Computed values

Crystal & System & Functional & Remark & Result \\
\hline
(101)-oriented alpha-cristobalite SiO$_2$ with a silanol number of 4.9 OH/nm2 (all single silanols) & reaction Al-O-H* + TiCl4 → Al-O-TiCl3* + HCl (next cycle's ligand exchange; following O-H* + AlMe3 → O-AlMe2* + CH4 and then O-AlMe2* + H2O → O-AlMe(OH)* + CH4 and then O-AlMe(OH)* + H2O → O-Al(OH)2* + CH4; the grafted Al is bonded to one O and one OH of the surface), simulation box cross-sectional area: 1.63 nm2 & r2SCAN+rVV10 & the starting surface has a lower form; charges from the smooth valence density & Bader charge on the reacting O atom in the transition state -1.33 e; Bader charge on the reacting H atom in the transition state 0.56 e; Bader charge on the reacting Ti atom in the transition state 2.08 e; Bader charge on the reacting Cl atom in the transition state -0.62 e \\
hexagonal La$_2$O$_3$(0001) hydroxylated to 10.0 OH/nm² & reaction O-H* + InMe3 → O-InMe2* + CH4 (first ligand exchange), slab model with a 1.20 nm² lateral cell & r2SCAN+rVV10 & - & Bader charge of the reacting O atom at the transition state -1.34 e; Bader charge of the reacting H atom at the transition state 0.53 e; Bader charge of the reacting In atom at the transition state 1.48 e; Bader charge of the reacting C atom at the transition state -0.45 e \\
a-Al$_2$O$_3$ with 7.2 OH/nm² & etch step *Al + *OH + HF(g) → *Al-F + H2O(g) (HF turning OH into H2O), periodic surface cell, 1.11 nm² in area & r2SCAN+rVV10 & one patch of a glass that a learned potential made; other bonds change too; the surface is metastable, as it has a lower form & Bader charge of the reacting O atom at the transition state -1.37 e; Bader charge of the reacting F atom at the transition state -0.82 e; Bader charge of the reacting H atom at the transition state 0.69 e \\